Computed values

r2SCAN+rVV10 gives the etch step (*Si)2(*SiCl)SiCl + CF2(g) → (*Si)2SiCl-CF2-*SiCl (CF2 inserting into the Si-Si dimer bond) on Cl-Si(100) surface (2×1, 1 Cl on each dimer atom) (periodic slab with a lateral area of 1.18 nm²) (remark: its k-points omit Γ, so the gap may be too wide) a computed gap of the thin slab with its surface states (before the step) of 1.51 eV and a computed gap of the thin slab with its surface states (after the step, with any gaseous product gone) of 1.58 eV.
r2SCAN+rVV10 gives pseudomorphic Cu/Pt(111) (2 ML film) (remark: the slab's magnetism may be an artefact) a work function of 4.43 eV, a shortest distance from the first layer to substrate Pt of 2.61 Å, a Bader charge per atom of the first layer of 0.21 e, a magnitude of the top layer's Hirshfeld spin moment per atom of 0.00 μB and a top layer's d-band centre relative to the Fermi level of -2.32 eV.
DFT-PBEsol predicts that the band of the skeletal bend at OH bonded to two Hf (mixed with the antisymmetric Hf-O stretch of OH bonded to two Hf; bend of OH bonded to two Hf; one mode per cell) at the reacting site before the step O-H* + HfCl4 → O-HfCl3* + HCl on hydroxylated monoclinic HfO2(001), with 7.6 bridging OH per nm² (1.1 nm² cell) (remark: not checked against measurements; less sure, as it couples to atoms that were held; rough, from few k-points) has an infrared intensity (per cell, summed over both in-plane directions) of 330 km/mol.
r2SCAN+rVV10//rev-vdW-DF2 predicts that adsorbed Br atom on Br-precovered Mo(110), precoverage 6.2 × 10¹⁴ cm⁻² (simulation cell of 1.12 nm² in the surface plane) (remark: the same calculation in rev-vdW-DF2 missed its lab check on clean surfaces) has an adsorption energy (negative if bound) of -3.87 eV and a change in adsorption energy from the clean surface (positive if weaker) of 0.37 eV.
r2SCAN+rVV10 on r2SCAN geometries predicts that cleavage through a sheet of Mn on Cu sites in the (111) plane of Cu in Fm-3m (4.52 Mn per nm² or 1 per 4 primitive cells of the plane, neutral cell, cut between atomic planes 2.06 Å apart) (remark: not checked against measurements) has a relaxed work of separation (both faces together) of 3.56 J/m².
DFT-PBEsol predicts that a cluster of 6 Cu atoms on the clean Ti termination of TiN(111) (energetically best mounded or standing shape) (remark: the slab's magnetism may be an artefact) has a shortest Cu-Cu distance within the cluster of 2.35 Å, a shortest distance to a surface Ti atom of 2.49 Å, a net Bader charge on the cluster of -2.75 e, a net Hirshfeld spin moment on the cluster of 0.0 μB and an adhesion energy against the free cluster frozen in this shape (positive if bound) of 12.14 eV.
DFT (r2SCAN) gives Al replacing Sn adjacent to Nb replacing Sn in tetragonal rutile SnO2 (charge 0, atom: O with 1 Nb at 1.93 Å, 1 Al at 2.09 Å and 1 Sn at 2.11 Å, 1.9 Å from the defect) a Bader charge of O (ground state) of -1.28 e and a change in the Bader charge of O (from the perfect crystal) of 0.01 e.
ωB97M-V//ωB97X-D3(BJ) predicts that the gas-phase dissociative ionization e⁻ + CuCl(NCMe) → CuCl⁺ + MeCN + 2 e⁻ (NCMe: acetonitrile) (remark: not checked against measurements) has a thermochemical threshold energy at 0 K of 11.73 eV.
r2SCAN+rVV10 predicts that initially bare AlN(10-10), after replacing 3.2 N per nm² by 3 F each (0.93 nm² cell) (remark: from a provisional projection) has a mean ICOHP of the intact back bonds to N before the modification (surface Al bonded to 1 F of the added atoms) of -5.81 eV and a mean ICOHP of the intact back bonds to N after the modification (surface Al bonded to 1 F of the added atoms) of -5.54 eV.
RPBE//rev-vdW-DF2 predicts that adsorbed C2H6 on Ru(0001) with preadsorbed O at 11.8 atoms/nm² (simulation cell of 1.02 nm² in the surface plane) (remark: the same calculation in rev-vdW-DF2 missed its lab check on clean surfaces) has an adsorption energy (negative if bound) of 0.15 eV and a change in adsorption energy from the clean surface (positive if weaker) of -0.11 eV.
binary-encounter-Bethe (BEB) theory on Hartree-Fock orbitals with an ωB97M-V threshold predicts that gaseous SbOBr3 (name: tribromooxoantimony) (remark: not checked against measurements) has an electron-impact ionization rate coefficient (Maxwellian electrons, kT = 2 eV) of 4.2e-16 m³/s, an electron-impact ionization rate coefficient (Maxwellian electrons, kT = 3 eV) of 3.6e-15 m³/s, an electron-impact ionization rate coefficient (Maxwellian electrons, kT = 5 eV) of 2.4e-14 m³/s and an electron-impact ionization rate coefficient (Maxwellian electrons, kT = 10 eV) of 1.2e-13 m³/s.
HSE06 on r2SCAN geometries gives an In atom (bonded to 6 O; 3.67 Å from the defect) at interstitial H (charge -1; as a hydroxyl; nearest metals Zn at 2.5 Å, In at 2.7 Å, In at 2.8 Å, Ga at 2.9 Å and Zn at 2.9 Å) in amorphous In-Ga-Zn-O (In:Ga:Zn = 2:2:1) (remark: such values missed their lab check, which had only other elements; a learned potential made the glass; it may ionize in a larger cell; metals trap two of the electrons, and in HSE06 such forms are almost never as stable as charge +1; includes a lasting rearrangement of the glass) a quadrupole coupling C_Q of ¹¹⁵In of -93 MHz.